DFT results

## FeTaO4 (space group P2_1/c)
GGA-PBEsol results
remark: not the ground state
mean density of states in a window of roughly ±0.4 eV centred on E_F: 0.404 states/eV per atom
spin polarization near the Fermi level: -56.67 %
maximum spin magnetic moment on a single atom: 3.928 μ_B
observed: FeTaO4 (P42/mnm): ordered moment = 2.96 μB (for Fe, 77 K)

## ordered ZnS0.5Se0.5 (space group P-4m2), uniaxial [001] strain of +1.2%
PBE0@PBE results
calculated band gap E_g: 3.22 eV

## TiSi3C4 (space group P3m1)
GGA-PBE results
remark: doubtful
electron effective mass: 1.19 m0

## hexagonal La2O2S (space group P-3m1)
PBE0 results
calculated band gap E_g: 4.91 eV